DFT results

NiAu8In5 (Amm2) | WC (remark: doubtful: it includes the strain energy of another functional's geometry) | formation enthalpy: -0.1 eV/atom
Pb3Ni2Se5 (Cmmm) | r²SCAN+rVV10 | formation enthalpy: -0.3 eV/atom
Mg2AuInS4 (I-42m) | DFT-PBEsol | formation enthalpy: -0.8 eV/atom
SbS3 (Cmcm) | DFT-r2SCAN (remark: doubtful: it includes the strain energy of another functional's geometry) | formation enthalpy: 0.0 eV/atom
cabriite (Pd2CuSn) | WC (remark: doubtful: it includes the strain energy of another functional's geometry) | formation enthalpy: -0.3 eV/atom
Ce2O2Cl5 (Cmmm) | GAM (remark: doubtful: it includes the strain energy of another functional's geometry) | formation enthalpy: -1.9 eV/atom
Hf3Ge4 (Cmcm) | optB88-vdW (remark: doubtful: it includes the strain energy of another functional's geometry) | formation enthalpy: -0.4 eV/atom
Co2AgAl (P4/mmm) | RPA@PBEsol (remark: doubtful: it includes the strain energy of another functional's geometry) | formation enthalpy: 0.1 eV/atom